Computed values

GeSiC (space group P3m1), external pressure of 3 GPa
functional: PET-OMat-S (machine-learned potential)
remark: without LO-TO splitting
top zone-centre optical mode: 726 cm⁻¹

TaNb2ZrS8 (space group P3m1)
functional: rVV10
softest optical mode frequency at q = 0 (negative if unstable): 12.39 cm⁻¹

In8As5Sb3 (space group R3m)
functional: r2SCAN+D3(BJ)-ATM
remark: doubtful: it includes the strain energy of another functional's geometry
enthalpy of formation: -0.29 eV/atom

SnLa3O (space group Pm-3m), (001) plane strained biaxially by -1.6%
functional: r2SCAN
softest optical mode frequency at q = 0 (negative if unstable): 97.28 cm⁻¹